Calculated properties

HSE06 gives CaCrO4 [I41/amd] a calculated smallest direct band-gap energy E_g,dir of 3.69 eV. HSE06 predicts that SrGaSbO5 [C2/c, monoclinic] has a calculated smallest direct band-gap energy E_g,dir of 4.10 eV and a calculated band gap with SOC of 4.10 eV. HSE06 gives BaLu2O4 [Pnma, orthorhombic] a calculated smallest direct band-gap energy E_g,dir of 4.69 eV and a calculated band gap with SOC of 4.67 eV. HSE06 predicts that Cu2ZnGeTe3S [Cm] has a calculated smallest direct band-gap energy E_g,dir of 0.66 eV.